At the HSE06 level, a zinc dopant on an aluminum site in zinc-blende AlAs (ground-state configuration in each charge state) (remark: not checked against measurements) shows a (0/-1) defect level above the top of the valence band of 0.13 eV, a rate of change with pressure of ET − EV for the (0/-1) level of 0 meV/GPa and a d[EC − ε(0/-1)]/dP of -21 meV/GPa.